Simulation summary

| Formula | Space group | Theory | Result |
|---|---|---|---|
| triclinic Ag1 Cr1 O8 P2 | No. 2 | r2SCAN+U | states at the Fermi level per eV per atom of its element (Ag 4d) 0.065; states at the Fermi level per eV per atom of its element (Cr 3d) 0.16; states at the Fermi level per eV per atom of its element (P 3p) 0.002; states at the Fermi level per eV per atom of its element (O 2p) 0.037 |
| La3NiSi3 | C2/m | r²SCAN | states at the Fermi level per eV per atom of its element (La 5d) 0.53; states at the Fermi level per eV per atom of its element (La 4f) 0.061; states at the Fermi level per eV per atom of its element (Ni 3d) 0.41; states at the Fermi level per eV per atom of its element (Si 3p) 0.20 |
| Ag2Br3 | C2/m | r2SCAN+rVV10 | states at the Fermi level per eV per atom of its element (Ag 4d) 0.45; states at the Fermi level per eV per atom of its element (Br 4p) 0.63 |
| tetragonal Mg8 Pd4 Sr1 | No. 139 | r²SCAN | states at the Fermi level per eV per atom of its element (Sr 4d) 0.95; states at the Fermi level per eV per atom of its element (Pd 4d) 0.13 |
| monoclinic In1 Pt1 | No. 12 | r²SCAN | states at the Fermi level per eV per atom of its element (Pt 5d) 0.27; states at the Fermi level per eV per atom of its element (In 5s) 0.060; states at the Fermi level per eV per atom of its element (In 5p) 0.26 |
| trigonal Ga1 In2 La3 | No. 164 | r²SCAN | states at the Fermi level per eV per atom of its element (La 5d) 0.56; states at the Fermi level per eV per atom of its element (La 4f) 0.058; states at the Fermi level per eV per atom of its element (In 5s) 0.033; states at the Fermi level per eV per atom of its element (In 5p) 0.20; states at the Fermi level per eV per atom of its element (Ga 4s) 0.030; states at the Fermi level per eV per atom of its element (Ga 4p) 0.24 |
| Zr3TiAl8 | R3m | r²SCAN | states at the Fermi level per eV per atom of its element (Zr 4d) 0.49; states at the Fermi level per eV per atom of its element (Ti 3d) 0.68; states at the Fermi level per eV per atom of its element (Al 3p) 0.023 |
| monoclinic At1 Ba2 C2 | No. 15 | r2SCAN+rVV10 | states at the Fermi level per eV per atom of its element (Ba 5d) 0.96; states at the Fermi level per eV per atom of its element (C 2p) 0.30; states at the Fermi level per eV per atom of its element (At 6p) 0.046 |
| monoclinic Fe2 Pt8 Rh1 | No. 12 | r²SCAN | states at the Fermi level per eV per atom of its element (Fe 3d) 0.62; states at the Fermi level per eV per atom of its element (Rh 4d) 1.40; states at the Fermi level per eV per atom of its element (Pt 5d) 0.75 |
| orthorhombic Co2 Pd2 Pt1 | No. 71 | r²SCAN | states at the Fermi level per eV per atom of its element (Co 3d) 0.95; states at the Fermi level per eV per atom of its element (Pd 4d) 0.35; states at the Fermi level per eV per atom of its element (Pt 5d) 0.26 |
| monoclinic Al1 As2 Sc6 Se3 | No. 12 | r²SCAN | states at the Fermi level per eV per atom of its element (Sc 3d) 0.47; states at the Fermi level per eV per atom of its element (Al 3p) 0.33; states at the Fermi level per eV per atom of its element (As 4s) 0.002; states at the Fermi level per eV per atom of its element (As 4p) 0.055; states at the Fermi level per eV per atom of its element (Se 4p) 0.056 |
| monoclinic C3 Ga3 Ti4 Y2 | No. 15 | r²SCAN | states at the Fermi level per eV per atom of its element (Y 4d) 0.40; states at the Fermi level per eV per atom of its element (Ti 3d) 0.64; states at the Fermi level per eV per atom of its element (Ga 4s) 0.014; states at the Fermi level per eV per atom of its element (Ga 4p) 0.15; states at the Fermi level per eV per atom of its element (C 2p) 0.060 |
| monoclinic Co3 Dy2 Si5 | No. 15 | r²SCAN | states at the Fermi level per eV per atom of its element (Dy 5d) 0.31; states at the Fermi level per eV per atom of its element (Co 3d) 0.53; states at the Fermi level per eV per atom of its element (Si 3p) 0.14 |
| rhombohedral Ag1 Ba1 Zn2 | No. 160 | r²SCAN | states at the Fermi level per eV per atom of its element (Ba 5d) 0.88; states at the Fermi level per eV per atom of its element (Ag 4d) 0.043; states at the Fermi level per eV per atom of its element (Zn 3d) 0.006 |
| In2SnBi2 | C2/m | r2SCAN+rVV10 | states at the Fermi level per eV per atom of its element (In 5s) 0.087; states at the Fermi level per eV per atom of its element (In 5p) 0.26; states at the Fermi level per eV per atom of its element (Sn 5s) 0.073; states at the Fermi level per eV per atom of its element (Sn 5p) 0.37; states at the Fermi level per eV per atom of its element (Bi 6s) 0.031; states at the Fermi level per eV per atom of its element (Bi 6p) 0.41 |
| V2CrGe6 | C222 | r²SCAN | states at the Fermi level per eV per atom of its element (V 3d) 0.61; states at the Fermi level per eV per atom of its element (Cr 3d) 0.40; states at the Fermi level per eV per atom of its element (Ge 4s) 0.012; states at the Fermi level per eV per atom of its element (Ge 4p) 0.057 |